Calculated properties

Formula & Space group & Theory & Result \\
\hline
LiRbHgTe & F-43m & HSE06 & ρ 5.346 g/cm³; avg. NN distance rNN 3.488 Å; a 8.055 Å; mean Li-site bond distance (CN = 8) 3.488 Å \\
Cs2Ag2Cd2Te3Se & C2 & r2SCAN & ρ 5.844 g/cm³; avg. NN distance rNN 3.024 Å; a 6.480 Å; b 15.79 Å; c 6.487 Å; angle between the a and c axes of the conventional cell 90.48 degrees \\
Na2MnGeS4 & I-4 & r2SCAN & ρ 2.659 g/cm³; avg. NN distance rNN 2.391 Å; a 6.400 Å; c 9.200 Å; mean Na-site bond distance (CN = 4) 2.809 Å \\
W2Ta & Cmcm & r2SCAN & ρ 18.41 g/cm³; avg. NN distance rNN 2.732 Å; a 3.206 Å; b 13.63 Å; c 4.528 Å; mean Ta-site bond distance (CN = 8) 2.795 Å \\